First-principles data

Crystal  Space group  System  Method  Remark  Vertical emission energy if radiative (electron capture at charge +2) [eV]  Vertical photoionization energy (electron release from charge +1) [eV]  Vertical emission energy if radiative (hole capture at charge +1) [eV]  Vertical photoionization energy (hole release from charge +2) [eV]
3C-SiC  #216  Mo_Si center, overall spin moment 0 μB when the defect charge is +2, 1 μB when it is +1  HSE06  such energies were too low in their lab check  1.27  1.93  0.30  0.96